First-principles data

* In3AlSb2Te6 in C2/m: LDA ΔH_mix relative to InSbTe2 (R-3m) and InAlTe2 (R-3m) 11.31 meV/atom